Simulation summary

[DFT (PBEsol)] tetragonal Nb₂MoCo(110) slab [#123], 8.9 Å thick: ⟨dNN⟩ = 2.570 angstrom, distance between the top and bottom atomic planes of the slab = 6.637 angstrom, minimum interatomic distance = 2.426 angstrom
[r2SCAN meta-GGA] orthorhombic Ca₃CrN₃(001) slab [#63], 10.0 Å thick: ⟨dNN⟩ = 2.037 angstrom, distance between the top and bottom atomic planes of the slab = 7.529 angstrom, minimum interatomic distance = 1.735 angstrom
[DFT (PBEsol)] tetragonal YMnFeSi₂(100) slab [#119], 3.8 Å thick: ⟨dNN⟩ = 2.407 angstrom, distance between the top and bottom atomic planes of the slab = 2.988 angstrom, minimum interatomic distance = 2.257 angstrom
[DFT (PBEsol)] HfTiNbSn, (110) slab, roughly 12 Å in thickness, outermost Sn sites occupied by Al: ⟨dNN⟩ = 2.790 angstrom, vertical distance between the top and bottom atoms = 9.867 angstrom, nearest-neighbour separation between a substitutional atom and the host film = 2.894 angstrom
[HSE06 hybrid DFT] monoclinic LaSbO₄(001) slab [#15], 6.1 Å thick: ⟨dNN⟩ = 2.023 angstrom, distance between the top and bottom atomic planes of the slab = 5.577 angstrom, minimum interatomic distance = 1.893 angstrom
[r2SCAN meta-GGA] hexagonal Ti₃Ir₂NiGa₃(101̄0) slab [#189], 6.1 Å thick: ⟨dNN⟩ = 2.529 angstrom, distance between the top and bottom atomic planes of the slab = 4.405 angstrom, minimum interatomic distance = 2.407 angstrom
[HSE06 hybrid DFT] rhombohedral CdGa₄Sb₄S(112̄0) slab [#160], 6.4 Å thick: ⟨dNN⟩ = 2.561 angstrom, distance between the top and bottom atomic planes of the slab = 4.900 angstrom, minimum interatomic distance = 2.232 angstrom
[DFT (PBEsol)] orthorhombic FePd₃Cu(001) slab [#63], 7.7 Å thick: ⟨dNN⟩ = 2.536 angstrom, distance between the top and bottom atomic planes of the slab = 5.802 angstrom, minimum interatomic distance = 2.499 angstrom
[DFT (PBEsol)] BaGa2Al4, (110) film, about 9 Å thick (on the ordered crystal's own axes), with Si for the outermost Ga: ⟨dNN⟩ = 2.665 angstrom, vertical distance between the top and bottom atoms = 7.228 angstrom, nearest-neighbour separation between a substitutional atom and the host film = 2.449 angstrom
[HSE06 hybrid DFT] orthorhombic YMoN₃(110) slab [#26], 12.1 Å thick: ⟨dNN⟩ = 1.914 angstrom, distance between the top and bottom atomic planes of the slab = 12.27 angstrom, minimum interatomic distance = 1.727 angstrom
[DFT (PBEsol)] trigonal Nd₂O₂S(101̄1) slab [#164], 6.0 Å thick: ⟨dNN⟩ = 2.278 angstrom, distance between the top and bottom atomic planes of the slab = 4.733 angstrom, minimum interatomic distance = 2.112 angstrom
[r2SCAN meta-GGA] monoclinic Y₃Sc₇(010) slab [#12], 7.0 Å thick: ⟨dNN⟩ = 3.172 angstrom, distance between the top and bottom atomic planes of the slab = 4.905 angstrom, minimum interatomic distance = 3.021 angstrom
[r2SCAN meta-GGA] hexagonal Sc₂S(101̄0) slab [#194], 5.9 Å thick: ⟨dNN⟩ = 2.552 angstrom, distance between the top and bottom atomic planes of the slab = 6.461 angstrom, minimum interatomic distance = 2.529 angstrom
[r2SCAN meta-GGA] orthorhombic Ba₃SiCl₂(100) slab [#71], 7.0 Å thick: ⟨dNN⟩ = 3.105 angstrom, distance between the top and bottom atomic planes of the slab = 4.894 angstrom, minimum interatomic distance = 2.477 angstrom
[r2SCAN meta-GGA] rhombohedral Ag₂Cu₄Al(112̄0) slab [#160], 5.5 Å thick: ⟨dNN⟩ = 2.479 angstrom, distance between the top and bottom atomic planes of the slab = 4.407 angstrom, minimum interatomic distance = 2.389 angstrom
[r2SCAN meta-GGA] trigonal YPd₂ZnGa₂(101̄0) slab [#164], 11.0 Å thick: ⟨dNN⟩ = 2.588 angstrom, distance between the top and bottom atomic planes of the slab = 9.855 angstrom, minimum interatomic distance = 2.407 angstrom
[HSE06 hybrid DFT] Mg5Se4Te [I-4m2], (100) surface, 4.3 Å film: ⟨dNN⟩ = 2.513 angstrom, distance between the top and bottom atomic planes of the slab = 3.521 angstrom, minimum interatomic distance = 2.490 angstrom
[DFT (PBEsol)] ZrO₂, (001) slab, roughly 8 Å in thickness, outermost O sites occupied by Se: ⟨dNN⟩ = 2.172 angstrom, vertical distance between the top and bottom atoms = 8.554 angstrom, nearest-neighbour separation between a substitutional atom and the host film = 2.554 angstrom
[r2SCAN meta-GGA] orthorhombic TaNb₅Mo₆(001) slab [#71], 13.5 Å thick: ⟨dNN⟩ = 2.747 angstrom, distance between the top and bottom atomic planes of the slab = 11.29 angstrom, minimum interatomic distance = 2.725 angstrom
[HSE06 hybrid DFT] RbReO4 [I41/a], (001) surface, 6.5 Å film: ⟨dNN⟩ = 1.927 angstrom, distance between the top and bottom atomic planes of the slab = 5.155 angstrom, minimum interatomic distance = 1.713 angstrom
[r2SCAN meta-GGA] trigonal Y₃AsS₂(101̄0) slab [#164], 6.8 Å thick: ⟨dNN⟩ = 2.674 angstrom, distance between the top and bottom atomic planes of the slab = 5.584 angstrom, minimum interatomic distance = 2.615 angstrom
[r2SCAN meta-GGA] RuIrO4 [I41md], (110) surface, 4.5 Å film: ⟨dNN⟩ = 1.904 angstrom, distance between the top and bottom atomic planes of the slab = 4.013 angstrom, minimum interatomic distance = 1.873 angstrom
[HSE06 hybrid DFT] scheelite LuNbO₄(001) slab, 5.4 Å thick: ⟨dNN⟩ = 1.901 angstrom, distance between the top and bottom atomic planes of the slab = 4.527 angstrom, minimum interatomic distance = 1.822 angstrom
[DFT (PBEsol)] trigonal Mn₂Fe₃Al₄(101̄0) slab [#164], 3.5 Å thick: ⟨dNN⟩ = 2.404 angstrom, distance between the top and bottom atomic planes of the slab = 2.782 angstrom, minimum interatomic distance = 2.159 angstrom